DFT results

[BEEF-vdW] SrPdNiZn (R3m): average volume per atom = 21.9 Å³/atom